Computed values

r²SCAN predicts that neutral Ga_Hf (site 2 of 2) in hexagonal GaHf4AsN2 in P-6m2, No. 187 (32-atom supercell, referenced to the pure elements) has a formation energy E_f of 3.08 eV.
r²SCAN gives neutral O_i in trigonal TaTiVC3 in P3m1, No. 156 (24-atom supercell, referenced to the pure elements) a formation energy E_f of 2.69 eV.